DFT results

| Compound | Space group | Functional | Result |
|---|---|---|---|
| Mn3IrH | P-4m2 | r²SCAN | D_calc 10.33 g/cm^3; atomisation energy per atom 4.07 eV per atom; D(EF) 0.367 per eV per atom |
| NiFeO5As | C2/c | PBE+U | D_calc 4.57 g/cm^3 |